First-principles data

Calculations on BeCu2PbSe4 (I-42m) (on the lattice of BeCu2GeSe4) with r2SCAN yield a density of states within about 0.2 eV of the Fermi energy of 0.268 states/eV per atom. With r2SCAN, we obtain for Zr2RuN3 (P-3m1, trigonal) (on the lattice of Zr2NbN3) a product of resistivity and electron mean free path along the c direction of 13.60 10⁻¹⁶ Ω m². Calculations on Sr3Zn (P4/mmm) with r2SCAN yield a cell volume per atom of 42 A^3/atom. Calculations on NbSi2C3 (P3m1, trigonal) with PBEsol+DMFT yield a highest long-lived on-site d-electron moment in the paramagnetic (PM) phase of 0.154 Bohr magnetons, a largest instantaneous d-shell moment m_inst of 1.631 Bohr magnetons and a QP mass enhancement of 1.069.